Within DD-RSH-CAM, a substitutional Sc impurity at the Si site (Sc_Si) in sinoite (disilicon dinitride oxide) (remark: further charges may be stable) is found to have an acceptor ionization energy (0/-1) of 2.00 eV and a (0/-1) level's depth below the conduction band minimum of 6.13 eV.
Within HSE06, a N-on-O antisite (N_O) in Sm₂O₂(CN₂) in P3̄m1, no. 164 (remark: 4f levels left out) is found to have a (+3/+2) level relative to the valence band maximum of 0.60 eV, a (+3/+2) level's depth below the conduction band minimum of 4.45 eV, an acceptor ionization energy (0/-1) of 1.47 eV and a (0/-1) level's depth below the conduction band minimum of 3.58 eV.
Within r2SCAN with HSE06 band edges, a substitutional F impurity at the O site (F_O) in Sr₄Ta₂O₉ in P6₃/m, no. 176 (12i position, fractional coordinates 0.08, 0.35, 0.6) is found to have a (+1/0) level relative to the valence band maximum of 4.71 eV, a donor ionization energy (+1/0) of 1.18 eV, an acceptor ionization energy (0/-1) of 4.97 eV and a (0/-1) level's depth below the conduction band minimum of 0.92 eV.
The Mg-O pair (Mg_Si–Oᵢ) in β-trisilicon tetranitride was studied in r2SCAN (remark: Mg_Si–O_i(+1) can rearrange into a lower defect; Mg_Si–O_i(0) can rearrange into a lower defect; Mg_Si–O_i can rearrange into a lower defect), where its (+1/0) level relative to the valence band maximum equals -0.18 eV.